Calculated properties

compound  space group  system  functional  calculated band gap [eV]
LaPTe(010) surface  Pnma  10.1 Å thick film  LDA  0.0
AlGaInN2P  C2  -  LDA  0.0